Calculated properties

- rutile TiO2 (P42/mnm), Au on Ti's site, net spin 0 μB at charge +1 and 1 μB at charge 0: HSE06 (remark: one charge is never the lowest (negative U); depends on the cell's size; a lower state was found; from an extrapolated curve; such barriers missed their lab check, and real ones can be far lower) height of the crossing point above the initial-state minimum in the configuration coordinate diagram, electron capture at q = +1 0.09 eV
- monoclinic HfO2 (P21/c), lanthanum-carbon pair (La_Hf–C_O), O site surrounded by 3 Hf atoms averaging 2.08 Å away, m_tot(q = +2) = 1 μB, m_tot(q = +1) = 2 μB, q = +2 not in its ground-state configuration: r2SCAN (remark: it has rearranged away from the named sites; one charge is never the lowest (negative U); the host also self-traps holes; from an extrapolated curve; such barriers missed their lab check, and real ones can be far lower) classical barrier to hole trapping by the defect in charge state +1, from configuration-coordinate curves 0.04 eV
- monoclinic ZrO2 (P21/c), Be on Zr's site, net spin 0 μB at charge 0 and 1 μB at charge -1, in a metastable form at charge 0: r2SCAN (remark: it has rearranged away from the named sites; the same atoms are lower as another defect; one charge is never the lowest (negative U); from an extrapolated curve; such barriers missed their lab check, and real ones can be far lower) height of the crossing point above the initial-state minimum in the configuration coordinate diagram, electron capture at q = 0 0.00 eV
- ordered Hf0.5Zr0.5O2 (Pc), aluminum substituting for hafnium, total spin moment of 2 μB in the +1 charge state and 1 μB in the 0 charge state: DD-r2SCAN (remark: the same atoms are lower as another defect; the host also self-traps holes; from an extrapolated curve; such barriers missed their lab check, and real ones can be far lower) classical barrier to hole trapping by the defect in charge state 0, from configuration-coordinate curves 0.02 eV, Marcus barrier for hole capture in charge state 0 0.04 eV
- cubic Sc2O3, hydrogen interstitial, total spin moment of 0 μB in the +1 charge state and 1 μB in the 0 charge state: r2SCAN (remark: one charge is never the lowest (negative U); one vibration describes it poorly; from an extrapolated curve; such barriers missed their lab check, and real ones can be far lower) height of the crossing point above the initial-state minimum in the configuration coordinate diagram, electron capture at q = +1 1.10 eV, non-radiative electron-capture barrier by Marcus theory, starting from charge state +1 0.94 eV, Marcus barrier for hole capture in charge state 0 0.02 eV
- β-Ga2O3 (C2/m), Mg on Ga's site next to a vacancy of Ga, on the Ga site with 4 O neighbours at a mean 1.84 Å and the Ga site with 4 O neighbours at a mean 1.84 Å, net spin 2 μB at charge +2 and 1 μB at charge +1: DD-r2SCAN (remark: the same atoms are lower as another defect; the host also self-traps holes; such barriers missed their lab check, and real ones can be far lower) classical barrier to hole trapping by the defect in charge state +1, from configuration-coordinate curves 0.00 eV, Marcus barrier for hole capture in charge state +1 0.00 eV
- ZnO, hydrogen-copper pair (H_i–Cu_Zn), total spin moment of 1 μB in the +1 charge state and 0 μB in the 0 charge state: HISS (remark: from an extrapolated curve; such barriers missed their lab check, and real ones can be far lower) classical barrier to hole trapping by the defect in charge state 0, from configuration-coordinate curves 0.35 eV
- zinc-blende GaAs (F-43m), interstitial Rh, net spin 1 μB at charge 0 and 0 μB at charge -1: HSE06 (remark: one vibration describes it poorly; such barriers missed their lab check, and real ones can be far lower) height of the crossing point above the initial-state minimum in the configuration coordinate diagram, electron capture at q = 0 0.03 eV, non-radiative electron-capture barrier by Marcus theory, starting from charge state 0 0.01 eV
- CdTe, palladium substituting for cadmium, total spin moment of 2 μB in the 0 charge state and 1 μB in the -1 charge state: HISS (remark: from an extrapolated curve; such barriers missed their lab check, and real ones can be far lower) height of the crossing point above the initial-state minimum in the configuration coordinate diagram, electron capture at q = 0 0.83 eV, classical barrier to hole trapping by the defect in charge state -1, from configuration-coordinate curves 0.37 eV
- 3C-SiC (F-43m), interstitial N, net spin 1 μB at charge 0 and 0 μB at charge -1: HSE06 (remark: a lower electronic state was found; the carrier changes its orbital on the way; such barriers missed their lab check, and real ones can be far lower) height of the crossing point above the initial-state minimum in the configuration coordinate diagram, electron capture at q = 0 0.39 eV, non-radiative electron-capture barrier by Marcus theory, starting from charge state 0 0.20 eV, Marcus barrier for hole capture in charge state -1 0.44 eV
- diamond (C), substitutional iridium impurity, total spin moment of 1 μB in the 0 charge state and 0 μB in the -1 charge state: r2SCAN (remark: from an extrapolated curve; such barriers missed their lab check, and real ones can be far lower) height of the crossing point above the initial-state minimum in the configuration coordinate diagram, electron capture at q = 0 0.09 eV
- alpha-Al2O3 (R-3c), Li on Al's site, net spin 1 μB at charge -1 and 0 μB at charge -2: HISS (remark: the carrier changes its orbital on the way; from an extrapolated curve; such barriers missed their lab check, and real ones can be far lower) classical barrier to hole trapping by the defect in charge state -2, from configuration-coordinate curves 0.03 eV
- Si, tellurium-platinum pair (Te_Si–Pt_Si), total spin moment of 1 μB in the +1 charge state and 0 μB in the 0 charge state: DD-r2SCAN (remark: the spin is unsure; from an extrapolated curve; such barriers missed their lab check, and real ones can be far lower) classical barrier to hole trapping by the defect in charge state 0, from configuration-coordinate curves 0.36 eV
- AlN, vanadium substituting for aluminum, total spin moment of 0 μB in the +2 charge state and 1 μB in the +1 charge state: HISS (remark: such barriers missed their lab check, and real ones can be far lower) classical barrier to hole trapping by the defect in charge state +1, from configuration-coordinate curves 0.07 eV, Marcus barrier for hole capture in charge state +1 0.07 eV
- InP, phosphorus self-interstitial, total spin moment of 1 μB in the 0 charge state and 0 μB in the -1 charge state: DD-r2SCAN (remark: such barriers missed their lab check, and real ones can be far lower) height of the crossing point above the initial-state minimum in the configuration coordinate diagram, electron capture at q = 0 0.06 eV, non-radiative electron-capture barrier by Marcus theory, starting from charge state 0 0.02 eV, Marcus barrier for hole capture in charge state -1 0.79 eV
- bixbyite In2O3 (Ia-3), C on O's site next to interstitial H, net spin 1 μB at charge 0 and 0 μB at charge -1: r2SCAN (remark: one charge is never the lowest (negative U); the carrier changes its orbital on the way; such barriers missed their lab check, and real ones can be far lower) height of the crossing point above the initial-state minimum in the configuration coordinate diagram, electron capture at q = 0 0.21 eV, non-radiative electron-capture barrier by Marcus theory, starting from charge state 0 0.17 eV
- GaN, vacancy-beryllium pair (V_Ga–Be_Ga), total spin moment of 2 μB in the -2 charge state and 1 μB in the -3 charge state: r2SCAN (remark: the pair isn't bound at some charges; from an extrapolated curve; such barriers missed their lab check, and real ones can be far lower) height of the crossing point above the initial-state minimum in the configuration coordinate diagram, electron capture at q = -2 0.03 eV
- A-type La2O3, oxygen self-interstitial, total spin moment of 1 μB in the -1 charge state and 0 μB in the -2 charge state: DD-r2SCAN (remark: one charge is never the lowest (negative U); the carrier changes its orbital on the way; such barriers missed their lab check, and real ones can be far lower) height of the crossing point above the initial-state minimum in the configuration coordinate diagram, electron capture at q = -1 1.03 eV, non-radiative electron-capture barrier by Marcus theory, starting from charge state -1 1.20 eV